Computed values

Compound & Space group & System & Theory & Remark & Result \\
\hline
surface reaction CH3C_ads → CH3_ads + C_ads at the Co/Si-terminated (110) surface of CoSi2 & - & - & RPBE//rev-vdW-DF2 & not checked against measurements & reaction energy with each species adsorbed separately 0.82 eV \\
amorphous 1:2:1 indium-gallium-zinc oxide & - & In atom (bonded to 5 O at 2.04 to 2.35 Å), defect-free, quenched sample 5 & LAK on r2SCAN geometries & such values missed their lab check, which had only other elements; a learned potential made the glass & ¹¹⁵In NMR quadrupolar coupling parameter C_Q 362 MHz \\
Mo & Im-3m, No. 229 & ordered alloy with Rh substituting for 1 of 16 Mo atoms, neutral Mo15Rh cell of symmetry Pm-3m, in tension along [100], other stresses relaxed & PBEsol & not checked against measurements; earlier instabilities weren't tested & theoretical tensile strength, taken at the first true-stress peak 23.5 GPa; engineering tensile strain at peak stress 11.2 %; ideal tensile strength change (σ_alloy − σ_host)/σ_host -22.1 % \\
short-circuited CoSi2(001)/Hf0.5Zr0.5O2(001)/CoSi2(001) capacitor with a ferroelectric Pca2_1 film and Si-terminated electrodes & - & 8 cation planes thick, ordered alloy, fluorite-type CoSi2 strained to fit the film, abrupt single-domain model, polarization counted from cubic fluorite, with 1/2 H added for each outermost cation at its top interface, polarized toward the top interface & LDA on r2SCAN+rVV10 geometries & the same calculation in HSE06 missed its lab check; the electrode is strained by up to 5.1% & φ_Bn at the interface where P points from the electrode into the film 1.14 eV; electron Schottky barrier height with polarization pointing toward the interface 0.79 eV; hole injection barrier at the electrode from which the polarization points away 2.82 eV; hole SBH at the interface on the head side of the polarization vector 3.17 eV \\
breaking of the Sc-N bond in a cluster model of ScN, Sc(OH)F(H2O)-NHSc(OH)2(H2O), on reaction with HF2⁻ in the aqueous phase & - & 3 further explicit waters, etchant at 1 mol/L, a path on which the metal first binds the new group & LC-ωPBE-D3(BJ)/SMD//B3LYP-D4 & this method missed its lab check; includes the metal's uptake of water; the metal may hold too few waters; forms with a further bridge, which can be much lower, were left out & relative Gibbs energy of the pre-reactive complex (25 °C, separated reactants as zero) -77.1 kJ mol⁻¹; activation free energy from the separated reactants to the first transition state (Sc–F bond formation) at 25 °C -41.9 kJ mol⁻¹; ΔG of the first intermediate (bond unbroken, new non-aqua ligand on the metal) vs. separated reactants at 25 °C -103.3 kJ mol⁻¹; Gibbs free energy change ΔG on going from the separated reactants to the second TS (Sc–F bond formation) at 25 °C -69.7 kJ mol⁻¹; relative Gibbs energy ΔG of INT2 (bond uncleaved, incoming non-water group bound to the metal, 25 °C, separated reactants as zero) -129.8 kJ mol⁻¹; ΔG‡ for Sc-N cleavage with H transfer via TS3 measured from the separated reactants at 25 °C -81.1 kJ mol⁻¹ \\
amorphous 1:4:1 indium-gallium-zinc oxide & - & Ga atom (bonded to 4 O; 2.83 Å from the defect) at interstitial H (charge -1; as H on metal; nearest metals Zn at 1.7 Å, In at 1.8 Å, Ga at 2.8 Å, Ga at 2.9 Å and Ga at 3.4 Å) & HSE06 on r2SCAN geometries & such values missed their lab check; a learned potential made the glass; usually not the lowest form at this charge & ⁷¹Ga QCC (C_Q) -15.6 MHz \\
clean Si(111)-(2×2) with adatoms & - & reaction PCl3(g) → PCl2* + Cl* (dissociative adsorption; PCl2 goes to the Si adatom and Cl to the Si rest atom) at an adatom and the nearest rest atom (bare Si and bare Si), 1.54 nm² cell & rev-vdW-DF2//r2SCAN+rVV10 & not checked against measurements & reactant adsorption energy (negative if bound) -0.59 eV; energy of reaction, from isolated reactants to product -2.50 eV \\
rutile GeO2 & P42/mnm, No. 136 & Os at the Ge position (OsGe), charge +2, atom: O with 1 Os at 1.87 Å and 2 Ge at 1.98 Å, 1.9 Å from the defect & HSE06 ΔSCF on r2SCAN geometries & such values missed their lab check & O 1s core-electron binding energy shift (ΔCEBE) relative to the pristine lattice 1.29 eV \\
gaseous TiPh(OMe)3 & - & name: trimethoxo(phenyl)titanium & binary-encounter-Bethe (BEB) theory on G0W0 levels//ωB97X-D3(BJ) & not checked against measurements & maximum total electron-impact ionization cross section 33.4 Å²; electron energy at which the ionization cross section peaks 76 eV \\
α-cristobalite SiO2(101) with 4.9 single Si-OH groups per nm² & - & reaction O-Mn(iPr-amd)* + NH3 → O-Mn(NH2)* + HiPr-amd (co-reactant's ligand exchange; following O-H* + Mn(iPr-amd)2 → O-Mn(iPr-amd)* + HiPr-amd; the grafted Mn is bonded to one O and one OH of the surface; iPr-amd = N,N'-diisopropylacetamidinato), 1.63 nm² cell & r2SCAN+rVV10 & not checked against measurements; other bonds change too & reaction energy from separated reactants to separated products -0.05 eV \\
free-standing (001) slab of monoclinic (P21/c) Hf0.5Zr0.5O2 with 6 cation layers & - & Hf and Zr in alternate planes, 2×1 cell, bare, doped with 1 Si for Hf per 53 Å² cell, dopants in the middle layers & r2SCAN on r2SCAN+rVV10 geometries & not checked against measurements & Si dopant formation energy with α-cristobalite as the source and m-HfO2 as the sink 1.230 eV per Si \\
AlH3(N(CH3)3) adsorbed on Al-terminated θ-CuAl2(001) precovered with 0.5 iPr-amd per nm² & - & 1.83 nm² cell, iPr-amd: N,N'-diisopropylacetamidinate & r2SCAN+rVV10//rev-vdW-DF2 & the same calculation in rev-vdW-DF2 missed its lab check on clean surfaces & E_ads (negative if bound) -1.86 eV \\
AlSc & Pm-3m, No. 221 & Pt diffusion via vacancies, on Al's site, paired with a vacancy of Al, rich limits set by the pure elements or spontaneous vacancies, ignoring other compounds & PBEsol on r2SCAN geometries & the same calculation in r2SCAN missed its lab check; the whole cell distorts, so it may depend on the cell's size; an upper bound; diffusion in real samples may be far faster & Q with thermal equilibrium vacancies (Sc-rich limit) 2.93 eV; Q with thermal equilibrium vacancies (Al-rich limit) 3.86 eV \\
amorphous gallium zinc oxide with an atomic Ga:Zn ratio of 1:2 & - & Ga atom (bonded to 4 O; 2.92 Å from the defect) at interstitial H (charge +1; as a hydroxyl; nearest metals Zn at 2.4 Å, Ga at 2.4 Å, Zn at 2.5 Å, Zn at 2.7 Å and Ga at 2.9 Å) & r2SCAN & not checked against measurements; a learned potential made the glass; without the cell's charged background, about 0.2 eV higher per unit of positive charge; with the core hole its sign may differ & Ga 1s binding energy shift in the initial-state approximation, relative to the Ga mean in the pristine film -0.37 eV; Ga 1s binding energy shift in the initial-state approximation, relative to the same atom without the defect 0.18 eV \\
pristine (0001) facet of Co & - & ordered monolayer of the alcohol C18H38O (R-OH → RO* + ½ H2, R = octadecyl), 5.44 molecules per nm², 2 per cell & rev-vdW-DF2 & not checked against measurements; uncertain by about 0.2 μB & spin moment of the ferromagnetic slab after coating minus that before 0.0 μB per molecule \\
near-interface V_Al in a pseudomorphic Al0.25Ga0.75N/GaN(0001) heterostructure & - & 3.5 Å into the Al0.25Ga0.75N from interface 2, the N face, (000-1), of GaN against Al0.25Ga0.75N, at a site bonded to 4 N & TASK & one site in one model; the defect moves or rebonds away from this site; the same calculation in HSE06 missed its lab check & disproportionation energy U_eff for 2 D^q → D^(q+1) + D^(q−1), q = +3 1.12 eV \\
rutile O2Sn & - & Os at the Sn position (OsSn), in its lowest form at each charge & DD-r2SCAN & not checked against measurements & relaxation volume in charge state +2 with the Fermi level at the valence band maximum -5.0 Å^3; relaxation volume at charge +2, Fermi level at the bottom of the conduction band 12.2 Å^3; change in formation energy per unit tensile biaxial strain in the (001) plane for charge state +2 with the Fermi level at the valence band maximum 147 meV/%; formation energy strain slope, uniaxial tension ∥ [100], q = +2, E_F − E_VBM = 0 29 meV/% \\
w-AlN & - & Ca at the Al position (CaAl), charge +1, spin 1, about Cs symmetry, nucleus: Al with 4 N at 1.85 to 1.91 Å, 1.91 Å from the atom with the most spin, mean of 2 alike & PBEsol on HSE06 geometries & - & quadrupole coupling constant C_Q(²⁷Al) 4.84 MHz; local spin population from Voronoi analysis -0.001 electrons \\
MoP & P-6m2, No. 187 & Y diffusion via vacancies, on Mo's site, paired with a vacancy of Mo & optB86b-vdW on r2SCAN geometries & not checked against measurements; a structure wasn't relaxed in its final electronic state; activation energies built on it missed their lab check & E_m in the (001) plane 3.96 eV; upper bound on the migration barrier for three-dimensional diffusion 5.46 eV; energy of the highest solute–vacancy exchange transition state above the lowest-energy solute–vacancy pair 1.99 eV \\
amorphous indium zinc oxide with an atomic In:Zn ratio of 1:5 & - & O atom (bonded to 1 In and 3 Zn at 1.88 to 2.30 Å), defect-free, quenched sample 3 & LAK on r2SCAN geometries & such values missed their lab check; a learned potential made the glass & ¹⁷O QCC (C_Q) 2.87 MHz \\
otherwise clean Ge(001)-2×1 at ε∥ = −1.5% & - & reaction SiH2Cl* → SiH2* + Cl* (decomposition of an adsorbed fragment; the group's Cl moves to a surface Ge atom that is three or more bonds from its site, and its Si atom bonds to a surface Ge atom that is two bonds from its site) at the two atoms of one dimer (Ge-SiH2Cl and Ge-Cl), 2.48 nm² cell & HSE06-D3(BJ)//r2SCAN+rVV10 & not checked against measurements; a state with two lone dangling bonds may have a lower, spin-polarized form; the reference surface relaxed to a lower form & Δ_rE 0.49 eV \\
amorphous gallium zinc oxide with an atomic Ga:Zn ratio of 1:1 & - & O atom (bonded to 3 Ga; 3.07 Å from the defect) at an O vacancy (charge 0; the missing O was bonded to 1 Ga and 3 Zn; nearest metals Zn at 1.6 Å, Ga at 1.6 Å, Zn at 1.8 Å, Ga at 3.0 Å and Zn at 3.0 Å) & r2SCAN & not checked against measurements; a learned potential made the glass; with the core hole its sign may differ & O 1s binding energy shift in the initial-state approximation, relative to the O mean in the pristine film 0.59 eV; O 1s binding energy shift in the initial-state approximation, relative to the same atom without the defect -0.22 eV \\
aqueous cleavage of the Si-O bond of Si(OH)2F-OH by F⁻ with NH4⁺ & - & 3 further explicit waters, etchant at 1 mol/L, its parts already together, associative path & ωB97M-V/C-PCM//B3LYP-D4 & this method missed its lab check; a structure keeps a stray imaginary mode & free energy of intermediate 2 (an adduct) with respect to the isolated reactants at 25 °C 35.7 kJ mol⁻¹ \\
gaseous TiMeF3 & - & name: trifluoro(methyl)titanium & G0W0@ωB97X-D3(BJ)//ωB97X-D3(BJ) & not checked against measurements & IE of occupied level 7, numbered from the top with degenerate levels merged 16.3 eV; IE of occupied level 8, numbered from the top with degenerate levels merged 22.7 eV; IE of occupied level 9, numbered from the top with degenerate levels merged 36.2 eV \\
initially bare (100) surface of NbN after N→O exchange of 1.3 per nm² & - & 0.78 nm² cell & r2SCAN+rVV10 & a rebuilt layer, which a real surface needn't reach & initial mean Bader charge of surface Nb later bonded to 1 added O 1.81 e; mean net atomic charge (Bader) after modification, surface Nb with 1 added O neighbors 2.38 e; starting mean length of the surviving Nb–N back bonds at surface Nb to which 1 added O will be bonded 2.222 Å; average length of the unbroken Nb–N back bonds after surface modification, for surface Nb atoms with 1 added O attached 2.204 Å \\
amorphous ZnSnO3 & - & reaction Zn-O + H2 → Zn-H + H-O of one molecule with one Zn-O bond, at one 2.07 Å bond picked for a low transition state, with the attacked Zn bonded to 4 O, and the leaving O to 3 Zn and 1 Sn at angles of 97°, 111° and 125° to the bond & transition-state theory on r2SCAN+rVV10 & not checked against measurements; a learned potential made the glass; other bonds change too; reducing the cations instead may be far more favourable; no tunnelling or back reaction & log10 prefactor (s⁻¹, incl. ZPE term, 25 °C) 13.2; log10 prefactor (s⁻¹, incl. ZPE term, 400 °C) 12.8; log10 prefactor (s⁻¹, incl. ZPE term, 900 °C) 12.6 \\
monoclinic HfO2 & P21/c, No. 14 & W-Ba pair (WHf–BaHf), charge -2, spin 1, about C1 symmetry, nucleus: Hf with 7 O at 2.05 to 2.25 Å, 3.46 Å from the atom with the most spin & DD-PBE0 on HSE06 geometries & hardly checked against measurements for such a metal; the isotropic part lacks core polarization & Hf-177 isotropic HFCC 5.28 MHz; ¹⁷⁷Hf dipolar HFC A_dip (A∥ = A_iso + 2A_dip) 0.21 MHz \\
cubic rocksalt (B1) GaN with beryllium and germanium substituting 16.7% and 16.7% of the cations, respectively & - & stress-free, one quasi-random Ga32Be8Ge8N48 cell & r2SCAN+rVV10 & this method missed its lab check & total energy difference with respect to the wurtzite phase 871.5 meV per formula unit \\
gaseous SiCl3(NMe2) & - & name: trichloro(dimethylamino)silane & binary-encounter-Bethe (BEB) theory on G0W0 levels//ωB97X-D3(BJ) & this method missed its lab check & maximum total electron-impact ionization cross section 20.9 Å² \\
splitting of surface-bound Ni(CH3N(CH3)CH2CHN(CH3)CH3)Cl2 into surface-bound NiCl2 and CH3N(CH3)CH2CHN(CH3)CH3 on nickel(111) & - & - & rev-vdW-DF2 & this method puts whole depositions too far uphill & reaction energy with each species adsorbed separately 0.06 eV \\
amorphous Ga-Zn oxide (Ga:Zn = 1:5) & - & Ga atom (bonded to 4 O at 1.80 to 1.93 Å), defect-free, quenched sample 7 & LAK on r2SCAN geometries & such values missed their lab check; a learned potential made the glass & ⁷¹Ga QCC (C_Q) 34.4 MHz \\
SiC & F-43m & interstitial Li at the Si core of the 90° Shockley partial, Burgers vector 1/6⟨112⟩, line along ⟨110⟩, glide plane (111), core structure: glide set, with the double-period reconstruction, one defect per 12.3 Å of line & HSE06 on r2SCAN geometries & the same calculation in r2SCAN missed its lab check in Si & defect–dislocation binding energy for q = +1, positive for attraction 0.48 eV \\